Computed values

Q: What does DFT (PBEsol) give for CoPt₈ [I4/mmm] (at 15 GPa) (remark: doubtful: two programs disagree under PBEsol)?
A: The magnetization M is 0.42 μB per atom.

Task: estimate the DFT (PBEsol) result for ZnSnBi2 [R3m].
Answer: lowest ω_opt(Γ) (< 0 if imaginary) 23.61 cm^-1

Q: What does DFT (r2SCAN) give for MgYPdCu [F4̄3m]?
A: The elastic tensor component C44 is 19.21 GPa, the Poisson's ratio from the Hill-averaged bulk and shear moduli is 0.383, the isotropic aggregate VP is 4.233 km/s, the polycrystalline shear wave velocity is 1.847 km/s and the θD^el is 234.2 K.

Task: estimate the PBEsol0 result for RbCrS₂ [R3m] (+1% biaxial strain in the (10-10) plane) (remark: without LO-TO splitting).
Answer: maximum zone-center phonon frequency (no LO-TO splitting) 353 cm^-1

Q: What does r²SCAN+D3(BJ) give for Sn₃ZrS₇Te [P3m1]?
A: The heat of formation is -0.81 eV/atom.

Q: What does HSE12s give for In₈SnPb [C2/m] (-2.4% biaxial strain in the (010) plane, other dimensions held)?
A: The DOS within ~0.2 eV of EF is 0.395 states/eV per atom, the E_strained − E_unstrained is 9.395 meV atom⁻¹ and the average in-plane stress (tensile positive) is -2.426 GPa.

Task: estimate the DFT (r2SCAN) result for GaHBr [C2/m].
Answer: volume 28.7 Å³ per atom

Q: What does PET-OMAD-S (machine-learned potential) give for Y2AlGaW2O12 [P-3]?
A: The Voigt–Reuss–Hill shear modulus is 68.33 GPa, the Hill-averaged Young's modulus is 166.9 GPa, the elastic tensor component C11 is 235.7 GPa, the elastic tensor component C12 is 78.00 GPa, the elastic tensor component C13 is 40.80 GPa and the elastic tensor component C33 is 144.9 GPa.

Q: What does DFT (PBEsol) give for Mg₃HgS₄ [Cmmm]?
A: The lowest ω_opt(Γ) (< 0 if imaginary) is 40.90 cm^-1.

Task: estimate the DFT (r2SCAN) result for AlBN₂ [Pmn2₁] (-1.5% biaxial strain in the (001) plane).
Answer: volume 7.9 Å³ per atom

Task: estimate the SCAN result for SnGe [P3m1] (at 1.5 GPa).
Answer: DOS within ~0.2 eV of EF 0.136 states/eV per atom

Task: estimate the SevenNet-0 (machine-learned potential) result for BaSrAu2Si4P6 [Pm].
Answer: polycrystalline shear wave velocity 1.488 km/s and θD^el 173.3 K

Q: What does DFT (LDA) give for HfZrSi [Ima2]?
A: The DOS within ~0.4 eV of EF is 0.537 states/eV per atom.

Task: estimate the DFT (PBEsol) result for Pd₂P [Fm3̄m].
Answer: K0 183 GPa

Task: estimate the DFT (r2SCAN) result for Li₃ClI₂ [Imm2].
Answer: a 4.340 Å, lattice constant b 13.07 Å, lattice parameter c 5.991 Å, theoretical density 3.031 g/cc, ⟨dNN⟩ 2.515 Å and average distance between I and its 4 nearest neighbours 2.766 Å

Task: estimate the DFT (PBEsol) result for SnGe₃Si₆ [R3m] (+2.4% biaxial strain in the (0001) plane).
Answer: E_strained − E_unstrained 13.26 meV atom⁻¹ and average in-plane stress (tensile positive) 3.824 GPa